DFT results

| Formula | Case | Theory | Remark | O K-edge absorption threshold (taken at a cross-section of 0.25 Mb) [eV] | Absorption-weighted mean photon energy ⟨E⟩ at the O K edge from 528 to 548 eV [eV] | Position of the 1st of 3 absorption peaks at the O K edge [eV] | Energy of the 2nd of 3 peaks in the O K-edge XANES [eV] | Energy of the 3rd of 3 peaks in the O K-edge XAS spectrum [eV] |
|---|---|---|---|---|---|---|---|---|
| amorphous InGaZnO4 (cooled at 270 K/ps) | O atom (neighbours Ga at 1.82 Å (which has 4 O), In at 2.10 Å (5 O), In at 2.45 Å (6 O)), defect-free, quenched sample 4, rearranged to a lower form, 1 eV broadening, energy scale calibrated to ZnO's measured peak | LAK with a full core hole on r2SCAN geometries | such values missed their lab check; a learned potential made the glass | 531.17 | 538.29 | 533.3 | 536.5 | 538.4 |